First-principles data

Task: estimate the DFT-r2SCAN result for Be2Zn3CdSe2Te4 (space group C2) (+2% uniaxial strain along [100]).
Answer: calculated band gap 1.78 eV

Task: estimate the DFT-HSE06 result for TiCu2Al (space group P4/mmm).
Answer: calculated band gap 0.00 eV

Q: What does DFT-HSE06 give for Zn3S2Se (space group R3m, no. 160) (+3% (0001) biaxial strain)?
A: The calculated band gap is 2.72 eV.

Task: estimate the vdW-DF2 result for TaTiGe (space group I4/mmm, no. 139).
Answer: calculated band gap 0.00 eV

Q: What does DFT-HSE06 give for GaBP2 (space group P-4m2, no. 115) (ε_[001] = -1%, uniaxial)?
A: The calculated band gap is 1.29 eV.

Task: estimate the DFT (LDA) result for Sc3GaN4 (space group I4/mmm, no. 139) (at p = 7.5 GPa).
Answer: calculated band gap 0.38 eV

Q: What does DFT-HSE06 give for LiYS2 (space group I41/amd, no. 141)?
A: The calculated band gap is 2.95 eV.

Task: estimate the HISS result for AgLaYAl (space group F-43m, no. 216).
Answer: calculated band gap 0.00 eV

Q: What does DFT-HSE06 give for Lu2PdAg (space group P4/mmm) (+1.5% uniaxial strain along [110])?
A: The calculated band gap is 0.00 eV.

Task: estimate the DFT-HSE06 result for Fr2MnI2Cl4 (space group I4/mmm, no. 139) (+1% (001) biaxial strain).
Answer: calculated band gap 1.08 eV

Q: What does DFT-r2SCAN give for Rh2CdHg3 (space group Cmmm, no. 65) (+3% strain along the [010] axis, no transverse cell relaxation)?
A: The calculated band gap is 0.00 eV.

Task: estimate the DFT (LDA) result for AlTe (space group R-3m) (+0.75% biaxial strain in the (0001) plane).
Answer: calculated band gap 0.88 eV